{"compound": "tantalum gallium carbide (Ta₂GaC)", "space_group": "R3̄m", "method": "PBEsol", "room-temperature resistivity [μΩ·cm]": 24.3}
{"compound": "Ba-Cu-Al compound BaCuAl₃", "space_group": "I4mm", "method": "PBEsol", "room-temperature resistivity [μΩ·cm]": 22.7}
{"compound": "Ru-Cu-Al compound Ru₂CuAl₆", "space_group": "P3̄m1", "method": "PBEsol", "room-temperature resistivity [μΩ·cm]": 24.0}
{"compound": "Ti-W-Ru compound Ti₄WRu₃", "space_group": "P4/mmm", "method": "PBEsol", "room-temperature resistivity [μΩ·cm]": 10.9}
{"compound": "Hf₄InGeN₂", "space_group": "P6̄m2", "system": "using the Hf₄InSnN₂ cell parameters", "method": "r2SCAN", "room-temperature resistivity [μΩ·cm]": 36.4}
{"compound": "Nb-Rh-Al compound NbRh₂Al", "space_group": "P4/mmm", "method": "PBEsol", "room-temperature resistivity [μΩ·cm]": 11.9}
{"compound": "cobalt titanium silicide (Co₂TiSi₂)", "space_group": "I4/mmm", "method": "PBEsol", "room-temperature resistivity [μΩ·cm]": 15.6}
{"compound": "EuGe2-type barium disilicide", "system": "uniaxial strain ε = -2.4% along [112̄0]", "method": "PBEsol", "room-temperature resistivity [μΩ·cm]": 26.6}
{"compound": "yttrium rhodium phosphide (YRh₄P₃)", "space_group": "P4/mmm", "system": "using the CaRh₄P₃ cell parameters", "method": "PBEsol", "room-temperature resistivity [μΩ·cm]": 28.4}
{"compound": "barium zinc germanide (BaZnGe)", "space_group": "P6̄m2", "method": "PBEsol", "remark": "doubtful", "room-temperature resistivity [μΩ·cm]": 126.0}
{"compound": "calcium copper germanide (CaCuGe)", "space_group": "P6̄m2", "system": "using the SrCuGe cell parameters", "method": "PBEsol", "room-temperature resistivity [μΩ·cm]": 21.0}
{"compound": "Sr-Ca-Cd compound SrCaCd₂", "space_group": "Amm2", "method": "PBEsol", "room-temperature resistivity [μΩ·cm]": 34.3}
{"compound": "yttrium platinum phosphide (Y₂PtP)", "space_group": "Amm2", "system": "using the Ca₂PtP cell parameters", "method": "PBEsol", "room-temperature resistivity [μΩ·cm]": 66.9}
{"compound": "BaSrGa4", "space_group": "F-43m", "method": "PBEsol", "room-temperature resistivity [μΩ·cm]": 34.7}
{"compound": "molybdenum", "system": "(111) in-plane biaxial strain of +1.6%, no out-of-plane cell relaxation", "experiment": "unstrained Mo (Im-3m): resistivity = 5.2 μΩ cm (293 K)", "method": "r2SCAN", "room-temperature resistivity [μΩ·cm]": 6.1}
{"compound": "Ti-W-Sn compound TiW₂Sn", "space_group": "Ama2", "method": "PBEsol", "remark": "doubtful", "room-temperature resistivity [μΩ·cm]": 80.0}
{"compound": "titanium ruthenium silicide (TiRuSi)", "space_group": "I4mm", "method": "r2SCAN", "room-temperature resistivity [μΩ·cm]": 69.0}
{"compound": "tantalum niobium carbide (TaNb₅C₃)", "space_group": "R3", "method": "r2SCAN", "room-temperature resistivity [μΩ·cm]": 21.2}
{"compound": "titanium niobium silicide (Ti₂NbSi₂)", "space_group": "P4/mbm", "method": "r2SCAN", "room-temperature resistivity [μΩ·cm]": 19.0}
{"compound": "ZrAuCu2", "space_group": "Pmm2", "method": "PBEsol", "room-temperature resistivity [μΩ·cm]": 19.8}
{"compound": "Y4ZnAl3", "space_group": "P4/mmm", "method": "PBEsol", "room-temperature resistivity [μΩ·cm]": 25.0}
{"compound": "Pd-Au-Ni-In compound PdAuNiIn", "space_group": "Pmmm", "method": "PBEsol", "room-temperature resistivity [μΩ·cm]": 10.8}
{"compound": "Pd-Au-Cu compound PdAuCu", "space_group": "I4mm", "method": "r2SCAN", "room-temperature resistivity [μΩ·cm]": 2.2}
{"compound": "VWCN", "space_group": "P3m1", "system": "uniaxially strained by +1.6% along [112̄0], zero transverse strain", "method": "r2SCAN", "remark": "doubtful", "room-temperature resistivity [μΩ·cm]": 26.5}
{"compound": "V2Cu3Zn", "space_group": "P4/mmm", "method": "PBEsol", "room-temperature resistivity [μΩ·cm]": 19.8}
{"compound": "palladium zinc antimonide (PdZnSb₂)", "space_group": "P3̄m1", "method": "r2SCAN", "room-temperature resistivity [μΩ·cm]": 20.8}
{"compound": "Li2AgSn", "space_group": "Fm-3m", "system": "on the lattice of Rh2AgSn", "method": "PBEsol", "remark": "doubtful: two programs disagree under PBEsol", "room-temperature resistivity [μΩ·cm]": 12.8}
{"compound": "iridium oxide", "space_group": "P4₂/mnm", "system": "biaxially strained by -1.2% in the (110) plane", "experiment": "unstrained IrO2 (rutile, P42/mnm): resistivity = 35 μΩ cm (bulk)", "method": "PBEsol", "room-temperature resistivity [μΩ·cm]": 7.8}
{"compound": "WMoRu2", "space_group": "I4/mmm", "method": "PBEsol", "room-temperature resistivity [μΩ·cm]": 13.3}
{"compound": "Sc-Pt-In compound ScPt₂In", "space_group": "I4̄m2", "method": "PBEsol", "room-temperature resistivity [μΩ·cm]": 13.8}
{"compound": "hafnium vanadium carbide (HfV₂C₃)", "space_group": "P3̄m1", "method": "r2SCAN", "room-temperature resistivity [μΩ·cm]": 84.3}
{"compound": "Nb-W compound NbW", "space_group": "Cmmm", "system": "at p = 5 GPa", "method": "PBEsol", "room-temperature resistivity [μΩ·cm]": 4.1}